Calculated properties

1. AlP(110) (F4̄3m) covered by Sr₂Nb₂O₇(010) (Cmc2₁): r2SCAN+rVV10 ideal work of separation (W_sep) 1.43 J m-2, d_min (film–substrate) 1.88 Å, interfacial dipole energy -1.87 eV
2. Zr₂MoIn in No. 225: r²SCAN B0 134 GPa